Crystal & System & Functional & Remark & Result \\
\hline
N_O near the a-HfO$_{2}$/a-SiO$_{2}$ interface & a-HfO$_{2}$ side, 0.7 Å from interface 1, local coordination 1 Hf + 1 Si & HISS & one site in one model; not converged with the cell's size; the same calculation in HSE06 missed its lab check & effective electron correlation energy, U_eff, of the defect in charge state +2 1.64 eV; effective electron correlation energy, U_eff, of the defect in charge state +1 0.61 eV \\
Ga at the As site near the cation-terminated In$_{0.5}$Ga$_{0.5}$As(001) interface with Al$_{2}$O$_{3}$ on top & 2.6 Å from interface 1 toward the In$_{0.5}$Ga$_{0.5}$As bulk, top cation-terminated (001) In$_{0.5}$Ga$_{0.5}$As/Al$_{2}$O$_{3}$ boundary, bonds to 2 Ga + 2 In & TASK & one site in one model; includes a wider rearrangement of the stack; not converged with the cell's size; the same calculation in HSE06 missed its lab check & effective electron correlation energy, U_eff, of the defect in charge state -1 -0.28 eV \\
Hf_Si near the HfO$_{2}$/Si(001) interface & 8.1 Å into the Si from interface 2, the lower (001) face of Si against HfO2, at a site bonded to 4 Si & r2SCAN & one site in one model; includes a wider rearrangement of the stack; its depth differs with its charge & effective electron correlation energy, U_eff, of the defect in charge state +1 -0.44 eV; effective electron correlation energy, U_eff, of the defect in charge state 0 2.08 eV \\
Si vacancy near the interface of SiO$_{2}$ on the (1-100) face of 4H-SiC & 1.0 Å into 4H-SiC from interface 1, site bonded to 3 C + 1 O & HISS & one site in one model; the defect moves or rebonds away from this site; includes a wider rearrangement of the stack; its rebonding leaves an atom further out short of a bond; not converged with the cell's size; the same calculation in HSE06 missed its lab check & effective electron correlation energy, U_eff, of the defect in charge state -1 1.68 eV; effective electron correlation energy, U_eff, of the defect in charge state -2 -0.14 eV \\
an O vacancy near the interface of Al2O3 on Si(001) & 5.3 Å into the amorphous Al2O3 from interface 2, the lower (001) face of Si against Al2O3, at a site bonded to 3 Al & HSE06 & one site in one model; includes a wider rearrangement of the stack; not converged with the cell's size; a lower structure may be missing; this method missed its lab check & effective electron correlation energy, U_eff, of the defect in charge state +1 -1.00 eV \\
phosphorus vacancy in the vicinity of the interface between a pseudomorphic In$_{0.5}$Ga$_{0.5}$P layer and GaAs(001) & 3.5 Å deep in In$_{0.5}$Ga$_{0.5}$P from interface 1, site coordinated by 2 Ga and 2 In & HSE06 & one site in one model; includes a wider rearrangement of the stack; not converged with the cell's size; this method missed its lab check & effective electron correlation energy, U_eff, of the defect in charge state -2 -0.05 eV \\
S on O's site near the interface of amorphous HfO2 on monolayer MoS2 & 1.4 Å into the amorphous HfO2 from interface 2, at a site bonded to 3 Hf & r²SCAN+rVV10 & one site in one model; a nearby site is lower; a lower state of another sort isn't counted; includes a wider rearrangement of the stack; the same calculation in HSE06 missed its lab check & effective electron correlation energy, U_eff, of the defect in charge state +2 2.07 eV \\
W on In's site near the interface of amorphous HfO2 on amorphous In3GaZn2O8 & 0.7 Å into the amorphous In3GaZn2O8 from interface 2, at a site bonded to 6 O & TASK & one site in one model; includes a wider rearrangement of the stack; not converged with the cell's size & effective electron correlation energy, U_eff, of the defect in charge state +2 -1.53 eV \\
near-interface V_O in a Hf$_{0.5}$Zr$_{0.5}$O$_{2}$/SiO$_{2}$/Si(001) heterostructure & 2.1 Å into the amorphous SiO2 from interface 2, the first interface of SiO2 with Hf0.5Zr0.5O2, at a site bonded to 2 Si & HISS & one site in one model; includes a wider rearrangement of the stack; not converged with the cell's size; the same calculation in HSE06 missed its lab check & effective electron correlation energy, U_eff, of the defect in charge state +1 -0.85 eV \\
H_i near the a-Al$_{2}$O$_{3}$/a-Si$_{3}$N$_{4}$ interface & 1.1 Å inside a-Si$_{3}$N$_{4}$ from interface 2, coordinated by 1 O (q = +1) or by 1 Al and 1 Si (q = -1) & HSE06 & one site in one model; its depth differs with its charge; this method missed its lab check & effective electron correlation energy, U_eff, of the defect in charge state 0 -1.36 eV \\
Ga vacancy near the SiO$_{2}$/GaN interface, polar faces & 3.9 Å deep in GaN from interface 2, the N-polar (000-1) face of GaN in contact with SiO$_{2}$, 4-fold N coordinated & r2SCAN & one site in one model; the same calculation in HSE06 missed its lab check & effective electron correlation energy, U_eff, of the defect in charge state -1 0.41 eV \\
interstitial H near the interface of amorphous Al2O3 on monolayer MoS2 & 0.4 Å into the monolayer MoS2 from interface 2, bonded to 1 O at charge +1, bonded to 1 Al at charge -1 & HSE06+D3(BJ) & one site in one model; not converged with the cell's size; its depth differs with its charge; this method missed its lab check & effective electron correlation energy, U_eff, of the defect in charge state 0 -2.99 eV \\
substitutional Al on the Si site near the interface of Si$_{3}$N$_{4}$ on the polar faces of Al$_{0.25}$Ga$_{0.75}$N & 2.6 Å on the a-Si$_{3}$N$_{4}$ side of interface 1, Al$_{0.25}$Ga$_{0.75}$N(0001) metal face, site bonded to 4 N atoms & HISS & one site in one model; involves a charge at which the stack's own anions bond to each other; the defect moves or rebonds away from this site; not converged with the cell's size; the same calculation in HSE06 missed its lab check & effective electron correlation energy, U_eff, of the defect in charge state +1 0.60 eV; effective electron correlation energy, U_eff, of the defect in charge state 0 -0.63 eV \\
N on O's site near the interface of amorphous Al2O3 on amorphous In3GaZn2O8 & 0.1 Å into the amorphous In3GaZn2O8 from interface 1, at a site bonded to 1 Al + 1 Ga + 1 In & TASK & one site in one model; not converged with the cell's size; the same calculation in HSE06 missed its lab check & effective electron correlation energy, U_eff, of the defect in charge state 0 0.30 eV \\
N_O near the a-Al$_{2}$O$_{3}$/a-InGa$_{3}$Zn$_{2}$O$_{8}$ interface & 3-coordinated site (all Al) in amorphous Al$_{2}$O$_{3}$, 0.7 Å away from interface 1 & HISS & one site in one model; includes a wider rearrangement of the stack; not converged with the cell's size; an unsure charge correction; its depth differs with its charge; the same calculation in HSE06 missed its lab check & effective electron correlation energy, U_eff, of the defect in charge state +4 1.30 eV; effective electron correlation energy, U_eff, of the defect in charge state +3 -1.96 eV \\
V_As defect in the vicinity of the interface between Al$_{2}$O$_{3}$ and the In-terminated (001) surface of InAs & interface 1 (Al$_{2}$O$_{3}$ on the upper cation-terminated (001) face of InAs), 2.0 Å into InAs, bonded to 4 In & HISS & one site in one model; includes a wider rearrangement of the stack; the defect moves or rebonds away from this site; a charge may be bound only by the small cell; the same calculation in HSE06 missed its lab check & effective electron correlation energy, U_eff, of the defect in charge state -1 0.55 eV \\
molecular O$_{2}$ at an interstitial site in a-Ga-Zn-O (Ga:Zn atomic ratio 1:2) & void-adjacent site where it sits as triplet O$_{2}$ in charge state 0, one O not bonded to any metal, the other bonded to Zn at 2.49 Å & HSE06 (relaxed in HSE06) & a learned potential made the glass; not checked against measurements, and a related check on crystals missed; one site in one model & effective U of the defect 0.09 eV \\